Simulation summary

formula; symmetry; system; functional; result
trigonal MgO4Zn3; P3m1; +1.6% strain along [1-100], no Poisson relaxation; WC; hole mass (harmonic mean over directions) 0.659 m_e
orthorhombic Fe2PdPt; Cmmm; lattice fixed to that of Fe2PtNi; DFT-LDA; "density of states within about 0.2 eV of the Fermi level 0.638 states/eV per atom; mean Fermi velocity 4.318 10⁵ m/s; spin polarisation near the Fermi level -29.52 %; largest spin moment on one atom 2.724 μB"